Simulation summary

At the DFT (PBEsol) level, the Ruddlesden-Popper phase Sr3Hf2O7 ((001) film at +2% biaxial strain, space group Cmc21, the ideal Ruddlesden-Popper cell's axes a ≤ b) (remark: not checked against measurements) shows an avg. Hf polar shift ∥ a of 0.026 Å, an average polar shift of Hf in the b direction of 0.026 Å and an average c-axis polar displacement of hafnium atoms of 0.000 Å.
According to r²SCAN+rVV10, the Ruddlesden-Popper phase Ca3Hf2O7 ((001) film at -2% biaxial strain, space group Cmc21, the ideal Ruddlesden-Popper cell's axes a ≤ b) (remark: not checked against measurements) has an avg. Hf polar shift ∥ a of 0.026 Å, an average polar shift of Hf in the b direction of 0.026 Å, an average c-axis polar displacement of hafnium atoms of 0.000 Å and an ionic polarization P_ion (nominal charges) of 10.9 μC/cm2.